When Ba₂NiCuAs₂ [P6̄m2, hexagonal] is calculated with DFT-HSE06 (remark: doubtful: it includes the strain energy of another functional's geometry), the formation enthalpy is -0.85 eV atom⁻¹.
We ran DFT-PBEsol on AgZn₂InSe₄ [I4̄2m, tetragonal] and found that its C13 is 51.44 GPa, its C33 is 77.76 GPa, its C44 is 28.43 GPa, its Voigt-Reuss-Hill Poisson ratio ν_VRH is 0.346, its polycrystalline P-wave velocity is 3.924 km s⁻¹ and its isotropic aggregate VS is 1.905 km s⁻¹.
When LaY₃In₄O₁₂ [Pm, monoclinic] is calculated with DFT-r2SCAN, the static dielectric constant is 28.0.
We ran DFT-r2SCAN on K₂SrMgP₂ [P4̄m2, tetragonal] and found that its electron band mass is 0.22 mₑ.
We ran r2SCAN+D3(BJ)-ATM on Bi₃SbSe₂Te₄ [R3m, rhombohedral] (-0.75% uniaxial strain along [1-100]) and found that its computed direct gap Eg,dir is 0.740 eV.
When Cs₄AuCl₃ [Pm3̄m, cubic] is calculated with MACE-MPA-0 (machine-learned potential), the volume per atom is 44.6 Å3/atom.
When TiPtGe [P6̄2m, hexagonal] is calculated with PET-MAD-S 1.6 (machine-learned potential), the C44 is 58.70 GPa, the Voigt-Reuss-Hill Poisson ratio ν_VRH is 0.356, the polycrystalline P-wave velocity is 4.638 km s⁻¹, the isotropic aggregate VS is 2.192 km s⁻¹ and the Debye temperature ΘD from the average sound velocity is 292.7 K.
We ran TM on Ga2PbTe4 [C2/m] and found that its near-Fermi-level density of states (DOS, window half-width ≈ 0.2 eV) is 0.189 states/eV per atom.
We ran HLE16 on KSrRhH6 [F-43m] and found that its orientationally averaged electronic relative permittivity εr,∞ is 3.199, its direction-averaged n(0) is 1.788 and its birefringence (ne − no) is 0.000.
We ran DFT-PBEsol on LiBa₂AgBi₂ [P6̄m2, hexagonal] and found that its formation enthalpy is -0.77 eV atom⁻¹.
We ran DFT-HSE06 on Au2SnSSe2 [Cmc21] and found that its computed energy band gap is 1.89 eV.
When BeAuVO₄ [I4̄, tetragonal] is calculated with r2SCAN-L (remark: doubtful), the electron band mass is 1.23 mₑ.
We ran PET-OMat-S (machine-learned potential) on ZrAgGa [F4̄3m, cubic] and found that its formation enthalpy is -0.13 eV atom⁻¹.
When Al₃As₂Bi [Imm2, orthorhombic] is calculated with N12, the Debye temperature ΘD from the average sound velocity is 304.8 K.
We ran DFT (LDA) on L10 MnPd [P4/mmm, tetragonal] (-0.5% biaxial strain in the (001) plane) and found that its magnetic moment is 0.00 Bohr magnetons per atom.
We ran DFT-PBEsol on BaGaAlSe₄ [P4/nbm, tetragonal] and found that its harmonic mean of the directional hole effective masses is 0.583 mₑ, its Hill shear modulus is 16.66 GPa, its VRH-averaged elastic modulus E is 42.25 GPa, its C11 is 49.79 GPa, its C12 is 16.91 GPa and its C13 is 16.45 GPa.
When BeHg₃S₄ [P4̄3m, cubic] is calculated with PET-OMat-S (machine-learned potential), the bulk modulus is 57 GPa.
When PbHg₃Te₄ [P4̄3m, cubic] is calculated with WC, the Hill shear modulus is 3.66 GPa, the VRH-averaged elastic modulus E is 10.64 GPa, the C11 is 43.33 GPa, the C12 is 33.70 GPa, the C44 is 3.05 GPa and the Voigt-Reuss-Hill Poisson ratio ν_VRH is 0.452.
We ran PET-MAD-S 1.6 (machine-learned potential) on Pt₃AuAl₈ [Pm3̄m, cubic] and found that its isotropic aggregate VS is 2.072 km s⁻¹ and its Debye temperature ΘD from the average sound velocity is 268.1 K.
When VNbMoP₃ [R3, rhombohedral] (+1.6% biaxial strain in the (0001) plane, other dimensions held) is calculated with DFT-HSE06 (remark: without LO-TO splitting), the maximum zone-center phonon frequency (no LO-TO splitting) is 412 1/cm.
When ScGa₂N₃ [Imm2, orthorhombic] is calculated with WC, the computed energy band gap is 2.33 eV.
We ran DFT-PBEsol on CsRbBi₂S₄ [C2, monoclinic] and found that its volume per atom is 34.6 Å3/atom.
We ran SG4 on Sb₃Al₂AsN₂P₂ [Cm, monoclinic] and found that its volume per atom is 19.8 Å3/atom.
We ran DFT-r2SCAN on Tl2CdSnTe4 [I-42m] (remark: without LO-TO splitting) and found that its maximum zone-center phonon frequency (no LO-TO splitting) is 182 1/cm.
When NaZnP [P6̄m2, hexagonal] is calculated with DFT-r2SCAN (remark: doubtful), the electron band mass is 0.41 mₑ.
We ran DFT-HSE06 on YGa₂Si₂ [P3̄m1, trigonal] and found that its near-Fermi-level density of states (DOS, window half-width ≈ 0.2 eV) is 0.250 states/eV per atom.
We ran DFT-r2SCAN on Mg2Mn2S3Te [Pm] and found that its crystallographic density Dx is 3.660 g/cm³, its mean NN distance is 2.451 Å, its cell parameter a is 5.276 Å, its lattice parameter b is 3.968 Å, its unit cell dimension c is 8.290 Å and its lattice parameter β (conventional cell) is 92.09 °.
We ran DFT-PBEsol on CuHfO₃ [R3c, rhombohedral] (remark: doubtful: the cell is unstable against strain in DFT) and found that its C11 is 237.6 GPa, its C12 is 184.3 GPa, its C13 is 140.3 GPa, its C33 is 253.7 GPa and its C44 is -22.87 GPa.
We ran r2SCAN+rVV10 on WPtS₂Se₂ [C2/m, monoclinic] and found that its crystallographic density Dx is 8.198 g/cm³, its mean NN distance is 2.465 Å and its W–neighbour distance averaged over the 6 closest atoms is 2.457 Å.
When WAlN₂ [P3m1, trigonal] is calculated with DFT-HSE06, the C13 is 162.3 GPa, the C33 is 623.7 GPa, the C44 is 81.17 GPa, the Voigt-Reuss-Hill Poisson ratio ν_VRH is 0.315, the polycrystalline P-wave velocity is 6.797 km s⁻¹ and the isotropic aggregate VS is 3.531 km s⁻¹.
We ran SevenNet-l3i5 (machine-learned potential) on Ca₂In₂I₃Cl₃ [Cm, monoclinic] and found that its Hill shear modulus is 6.80 GPa, its VRH-averaged elastic modulus E is 16.93 GPa, its max. Γ phonon freq. (computed cell) is 198.8 1/cm, its excess enthalpy over a mechanical mixture of Cmcm CaInCl₃ and Cmcm CaInI₃ is 0.216 meV/atom, its Voigt-Reuss-Hill Poisson ratio ν_VRH is 0.244 and its polycrystalline P-wave velocity is 2.345 km s⁻¹.
We ran DFT (LDA) on Ca₄MgTe₃S₂ [Imm2, orthorhombic] and found that its formation enthalpy is -1.74 eV atom⁻¹.